When acid hydrolysis of the Sc–O bond in the Sc₂O₃ cluster model Sc(OH)F(H₂O)-OSc(OH)₂(H₂O) by aqueous H₃O⁺ (reactants plus 3 explicit H2O, etchant conc. 1 M, hydrolysis route) is calculated with r²SCAN-D4/SMD//B3LYP-D4 (remark: this method missed its lab check; the metal has fewer neighbors than in many solids, so may react far more easily than its film; the metal may hold too few waters; ωB97M-V's barriers on metals are below measured ones; forms with a further bridge, which can be much lower, were left out), the free energy of activation ΔG_act (25 °C, max. rise from reactants or any prior minimum) is 51.9 kJ/mol and the lg(k/s⁻¹) per bond from Eyring theory at 25 °C and c(etchant) = 1 mol/L is 3.7.
When the reaction of SiH(NH₂)₂-NHSiH₃ (H-rich nitride or polysilazane model cluster) with liquid water to break the Si–N bond with the aid of H₃PO₄ (associative attack at 1 molar etchant, with 3 more water molecules included explicitly) is calculated with ωB97M-V/C-PCM//B3LYP-D4 (remark: this method missed its lab check; probably overstates the barrier, as another protonated group would leave first; ωB97M-V's Si-N barriers are far below those from measured etch rates), the effective activation Gibbs energy at 25 °C (maximum rise above the lowest preceding minimum, reactants and off-path minima included) is 80.6 kJ/mol and the lg(k/s⁻¹) per bond from Eyring theory at 25 °C and c(etchant) = 1 mol/L is -1.3.
When the oxidation by the HO₂⁻ anion in water of the Si-Ge bond in a Si(OSiH₃)₂(GeH₃)-GeH₃ cluster representing SiGe with a native oxide layer (3 additional explicit water molecules, 1 M etchant, stepwise oxidation) is calculated with ωB97M-V/SMD//B3LYP-D4 (remark: this method missed its lab check; rough, as its top isn't a saddle; ωB97M-V's barriers for Ge and SiGe are far above those from measured etch rates), the free energy of activation ΔG_act (25 °C, max. rise from reactants or any prior minimum) is 33.5 kJ/mol, the lg(k/s⁻¹) per bond from Eyring theory at 25 °C and c(etchant) = 1 mol/L is 6.9 and the log_10 of the second-order transition-state theory rate constant per bond in M⁻¹ s⁻¹ (25 °C, dilute limit) is 6.9.
When the aqueous cleavage of the Ge-F bond of [GeF5-F]²⁻ by water (helped by HF) (3 further explicit waters, etchant at 1 mol/L, an alternative to the lowest path found, dissociative path) is calculated with r²SCAN-D4/SMD//B3LYP-D4 (remark: this method missed its lab check; continuum solvation is poor at so high a charge), the free energy of activation ΔG_act (25 °C, max. rise from reactants or any prior minimum) is 80.1 kJ/mol.
When Si(CH₃)(OH)₂–OSiH₃ + H₂SO₄ (aqueous Si–O cleavage, low-k organosilicate cluster model) (3 extra explicit H2O, [preassociated etchant] = 1 M, associative alternative to the lowest-energy path found) is calculated with r²SCAN-D4/SMD//B3LYP-D4 (remark: this method missed its lab check), the free energy of activation ΔG_act (25 °C, max. rise from reactants or any prior minimum) is 78.7 kJ/mol.
We ran ωB97M-V/SMD//B3LYP-D4 on the breaking of the silicon–silicon bond in SiH₂(OH)-Si(GeH₃)₃ (a molecular model of SiGe) by the OH⁻ ion in water (associative attack at 1 molar etchant, with 3 more water molecules included explicitly) (remark: this method missed its lab check) and found that its free energy of activation ΔG_act (25 °C, max. rise from reactants or any prior minimum) is 50.7 kJ/mol, its lg(k/s⁻¹) per bond from Eyring theory at 25 °C and c(etchant) = 1 mol/L is 3.9 and its log_10 of the second-order transition-state theory rate constant per bond in M⁻¹ s⁻¹ (25 °C, dilute limit) is 5.8.
We ran r²SCAN-D4/SMD//B3LYP-D4 on the aqueous oxidation of the Si-Si bond of Si(SiH3)(CH3)(OH)-SiH3 (a cluster model of silicon with carbon) by peracetic acid (3 further explicit waters, etchant at 1 mol/L, multistep oxidation) (remark: this method missed its lab check) and found that its free energy of activation ΔG_act (25 °C, max. rise from reactants or any prior minimum) is 92.5 kJ/mol and its lg(k/s⁻¹) per bond from Eyring theory at 25 °C and c(etchant) = 1 mol/L is -3.4.
We ran ωB97M-V/SMD//B3LYP-D4 on the breaking of the Sn-O bond in a cluster model of SnO₂, Sn(OH)₂F-OSn(OH)₃, by HF with H₃O⁺ participation in the aqueous phase (with 3 extra waters treated explicitly, 1 mol L⁻¹ preassembled etchant, metal first coordinates the incoming group) (remark: this method missed its lab check; the metal has fewer neighbors than in many solids, so may react far more easily than its film; the metal may hold too few waters; ωB97M-V's barriers on metals are below measured ones; forms with a further bridge, which can be much lower, were left out) and found that its free energy of activation ΔG_act (25 °C, max. rise from reactants or any prior minimum) is 65.6 kJ/mol and its lg(k/s⁻¹) per bond from Eyring theory at 25 °C and c(preassociated etchant) = 1 mol/L is 1.3.